DFT results

Crystal & Symmetry & Case & Functional & Remark & Electron-wind coefficient K = Z*_wind ρ for current along the jump (negative for a push along the electron flow) [micro-ohm cm] \\
\hline
ruthenium metal & P6_3/mmc, No. 194 & exchange of a solute W atom with a neighboring Ru vacancy, migration path of 2.64 Å, initial-to-final site vector (0.33, 0.67, 0.5) in crystal coordinates & PBEsol + a wind-force scattering model & the same calculation in r2SCAN missed its lab check; its sign is often wrong in transition metals & 139 \\
zirconium disilicide & Cmcm, No. 63 & hop of a host Si atom into an adjacent Si vacancy, Si(4c) → Si(4c) jump between equivalent sites, d = 2.6 Å, fractional displacement (-0.5, 0, -0.5), site with nearest neighbor Si at 2.60 Å & RPBE + a wind-force scattering model & the same calculation in r2SCAN missed its lab check; the scattering model may not suit this case; its sign is often wrong in transition metals & -209 \\
Al2Lu & Fd-3m, No. 227 & hop of a host Lu atom into an adjacent Lu vacancy, migration path of 3.34 Å, initial-to-final site vector (0.25, 0.25, 0.25) in crystal coordinates & PBEsol + a wind-force scattering model & the same calculation in r2SCAN missed its lab check; its sign is often wrong in transition metals & -285 \\
Al & Fm-3m & jump of one solute V atom into a neighboring Al vacancy, 2.83 Å jump with fractional vector 0, 0.5, 0.5 & PBEsol + a wind-force scattering model & the same calculation in r2SCAN missed its lab check; not relaxed in its magnetic state & -1093 \\